## wurtzite Al₀.₆₇Sc₀.₃₃N doped with 8.33% La on the cation sites, zero pressure, one Al₂₈Sc₁₆La₄N₄₈ SQS
r2SCAN+rVV10 results
remark: this method missed its lab check
ε∞ (E ⊥ c): 5.46
εzz^∞ (z ∥ c): 5.58

## wurtzite Al₀.₇₅Sc₀.₂₅N doped with 4.17% In on the cation sites, zero pressure, one Al₃₄Sc₁₂In₂N₄₈ SQS
HSE06 hybrid DFT results
remark: the same calculation in r2SCAN+rVV10 missed its lab check
ε∞ (E ⊥ c): 4.67
εzz^∞ (z ∥ c): 4.87